Relaxed structures from a DFT study of C on Al's site next to Zr on Al's site in Al2O3 (R-3c)

They can include metastable forms, forms that only their symmetry keeps from distorting, and reference structures, such as a clean host or a free molecule. Many lattices were held, and may come from another functional. Learned potentials proposed many of the starting structures, and made any amorphous part.

A supercell with the defect (74 Al, 1 C, 114 O and 1 Zr atoms, charge +1, net moment 1 μB), relaxed in HSE06:
190
Lattice="4.7596 10.9917 -4.3321 7.1393 -9.6178 -4.3321 -11.8989 -1.374 -4.3321" pbc="T T T"
Al 0.018 -0.002 -11.092
Al 0.019 -2.778 -10.606
Al -2.367 1.407 -10.605
Al 2.392 1.384 -10.591
O -0.912 -4.179 -9.792
O -3.157 -2.968 -9.793
O -0.614 -1.248 -9.793
O -3.375 0.093 -9.793
O -0.689 1.302 -9.792
O 1.661 2.883 -9.752
O -0.912 4.154 -9.753
O -3.097 5.404 -9.753
O -3.12 -5.432 -9.738
O 1.66 -2.882 -9.745
O 4.026 -1.272 -9.74
O 1.501 0.015 -9.738
O 6.208 -0.007 -9.733
O 4.032 1.262 -9.742
O -3.097 2.88 -9.746
Al -4.784 -5.492 -8.906
Al 0.023 -5.523 -8.918
Al 2.384 -1.395 -8.906
Al 7.133 -1.383 -8.902
Al 4.764 2.749 -8.901
Al -4.747 2.764 -8.906
Al 0.007 2.783 -8.917
Al -2.371 6.88 -8.905
Zr -2.381 -1.374 -8.671
Al -2.373 -4.252 -8.45
Al -4.879 0.056 -8.45
Al 0.106 0.073 -8.45
Al -4.759 -8.237 -8.414
Al 2.386 -4.143 -8.43
Al 4.749 -0.001 -8.414
Al 9.517 0 -8.395
Al -2.369 4.139 -8.43
Al 2.391 4.13 -8.418
Al -4.751 8.236 -8.427
O -3.827 -9.616 -7.588
O -1.648 -8.366 -7.576
O -6.414 -8.337 -7.586
O 0.745 -6.785 -7.586
O -4.031 -6.745 -7.572
O -1.434 -5.561 -7.587
O -6.218 -5.471 -7.578
O 3.309 -5.519 -7.597
O 0.752 -4.276 -7.578
O -4.02 -4.207 -7.561
O 5.474 -4.233 -7.582
O -1.559 -2.873 -7.636
O -6.462 -2.638 -7.578
O 3.084 -2.647 -7.578
O 7.85 -2.65 -7.601
O 0.89 -1.377 -7.561
O 5.664 -1.384 -7.586
O 10.444 -1.379 -7.575
O -4.091 -1.337 -7.636
O -6.482 -0.102 -7.587
O 3.093 -0.117 -7.572
O 7.859 -0.115 -7.574
O -1.496 0.088 -7.636
O -4.016 1.461 -7.561
O 0.77 1.54 -7.587
O 5.478 1.496 -7.588
O 10.247 1.492 -7.574
O -6.209 2.739 -7.572
O -1.437 2.79 -7.577
O 3.305 2.758 -7.576
O 8.055 2.768 -7.602
O -4.013 3.996 -7.578
O 0.739 4.04 -7.587
O 5.489 4.015 -7.581
O -6.397 5.599 -7.586
O -1.639 5.626 -7.597
O 3.115 5.613 -7.567
O -3.835 6.859 -7.582
O 0.937 6.898 -7.6
O -6.394 8.125 -7.602
O -1.671 8.134 -7.568
O -4.031 9.723 -7.581
Al -0.016 -2.81 -6.764
Al 9.505 -2.765 -6.76
Al -4.809 -2.706 -6.764
Al -2.322 1.393 -6.764
Al 7.128 1.392 -6.76
Al -7.132 -6.85 -6.743
Al -2.375 -6.885 -6.733
Al 2.386 -6.885 -6.745
Al 4.735 -2.75 -6.743
Al -7.158 1.375 -6.733
Al 2.387 1.387 -6.733
Al -4.75 5.477 -6.743
Al 0.006 5.511 -6.745
Al 4.765 5.484 -6.72
Al -2.397 9.616 -6.72
Al -4.736 -5.473 -6.261
Al 0.006 -5.519 -6.26
Al 4.753 -5.489 -6.255
Al -7.166 -1.371 -6.26
Al 2.344 -1.363 -6.261
Al 7.1 -1.378 -6.273
Al -9.52 2.73 -6.259
Al -4.755 2.713 -6.261
Al 0.013 2.767 -6.26
Al 4.741 2.755 -6.259
Al -2.387 6.862 -6.255
Al 7.145 6.869 -6.255
Al 2.371 -9.628 -6.227
Al 2.389 6.87 -6.227
C -2.382 -1.374 -5.602
O 6.352 0.129 -5.46
O 4.025 -9.731 -5.399
O 1.652 -8.13 -5.422
O 6.406 -8.124 -5.402
O -0.917 -6.87 -5.406
O 3.835 -6.871 -5.431
O -3.087 -5.566 -5.415
O 1.652 -5.604 -5.416
O 6.401 -5.602 -5.408
O -5.413 -3.957 -5.404
O -0.716 -4.01 -5.387
O 4.003 -4.008 -5.422
O -8.063 -2.753 -5.416
O 1.37 -2.708 -5.405
O 6.189 -2.747 -5.413
O -10.251 -1.49 -5.422
O -5.498 -1.5 -5.387
O 3.993 -1.492 -5.421
O -7.875 0.104 -5.406
O 1.6 0.111 -5.415
O -5.659 1.332 -5.414
O -10.446 1.37 -5.409
O -0.933 1.387 -5.387
O 3.808 1.373 -5.42
O -3.104 2.542 -5.404
O -7.856 2.613 -5.42
O 1.645 2.643 -5.406
O 6.371 2.668 -5.406
O -5.468 4.206 -5.42
O -0.736 4.235 -5.416
O 4.026 4.236 -5.409
O -3.294 5.473 -5.422
O 1.451 5.499 -5.421
O 6.224 5.498 -5.408
O -0.731 6.758 -5.431
O 4.037 6.755 -5.401
O 1.652 8.353 -5.399
O 6.407 8.355 -5.431
O 3.835 9.621 -5.4
O -3.121 -2.527 -5.344
O -1.015 -1.437 -5.343
O -3.011 -0.158 -5.343
Al 4.751 -8.236 -4.57
Al 2.363 -4.118 -4.573
Al -9.524 -0.007 -4.569
Al 4.721 -0.009 -4.585
Al -2.379 4.107 -4.573
Al 2.373 4.127 -4.569
Al 4.766 8.245 -4.57
Al -2.338 -4.128 -4.53
Al -4.789 -0.035 -4.53
Al -0.02 0.04 -4.53
Al 2.378 -6.856 -4.095
Al 4.735 -2.746 -4.098
Al -7.142 1.358 -4.086
Al 2.363 1.381 -4.086
Al -0.015 5.49 -4.095
Al 4.762 5.489 -4.081
Al 0.002 -2.791 -4.029
Al -4.801 -2.731 -4.029
Al -2.348 1.398 -4.029
O 3.112 -5.375 -3.25
O 3.082 -2.857 -3.264
O 0.692 -1.262 -3.268
O 3.266 -0.003 -3.254
O -4.017 1.232 -3.268
O 3.101 5.371 -3.256
O 0.926 -4.138 -3.236
O -1.636 -2.863 -3.206
O -4.044 -1.276 -3.205
O -6.219 -0.011 -3.235
O -1.467 0.016 -3.205
O 0.717 1.267 -3.235
O -1.643 2.873 -3.236
O 3.094 2.859 -3.244
O 0.913 4.122 -3.249
Al -2.382 -1.374 -2.357
Al 2.36 -1.375 -2.413
Al 0.004 2.76 -2.388
Al -0.009 0.01 -1.895
